{"compound": "LiO2", "space_group": "Pa-3", "system": "(001) surface, 7.2 Å film", "method": "HISS", "calculated band gap [eV]": 0.00}
{"compound": "ordered PbS₀.₂Te₀.₈(010) surface", "space_group": "C2/m", "system": "9.0 Å film", "method": "PBEsol", "calculated band gap [eV]": 0.75}
{"compound": "Ca₂AlF₈ (calcium aluminum fluoride)", "space_group": "C2/m", "system": "(100) facet, 4.4 Å film", "method": "HISS", "calculated band gap [eV]": 0.00}
{"compound": "Au4Cu5Zn", "system": "(100) film, about 13 Å thick (on the ordered crystal's own axes), with Pt for the outermost Au", "method": "HSE06", "calculated band gap [eV]": 0.00}
{"compound": "intermetallic Ti₂RuNi₂Al₅(101) surface", "space_group": "P4/mmm", "system": "8.6 Å film", "method": "HISS", "calculated band gap [eV]": 0.00}
{"compound": "WSnS₃Se(110) surface", "space_group": "Imm2", "system": "5.1 Å film", "method": "HSE06", "calculated band gap [eV]": 0.00}
{"compound": "FePdSb₄ (iron palladium antimonide)", "space_group": "P2₁/c", "method": "r2SCAN+rVV10", "calculated band gap [eV]": 0.00}
{"compound": "BaHfSe₃ (barium hafnium selenide)", "space_group": "Cmcm", "system": "(001) facet, 13.0 Å film", "method": "LDA", "calculated band gap [eV]": 0.71}
{"compound": "Al2In2AsSb3", "space_group": "C2", "method": "r2SCAN+D3(BJ)", "calculated band gap [eV]": 0.86}
{"compound": "intermetallic Ru₂PtGa₃", "system": "(010) slab, about 13 Å thick ({110} on the underlying cubic axes)", "method": "HSE06", "calculated band gap [eV]": 0.00}
{"compound": "ordered Hf₀.₅Ti₀.₅C(100) surface", "space_group": "Pmmn", "system": "9.5 Å film", "method": "MVS", "calculated band gap [eV]": 0.00}
{"compound": "intermetallic CoAl", "space_group": "P2₁3", "method": "r2SCAN+rVV10", "remark": "doubtful: the gap is so narrow that the bands may be crossed or inverted", "calculated band gap [eV]": 0.06, "measured": "CoAl (Pm-3m): band gap 0 eV (metallic, no gap)"}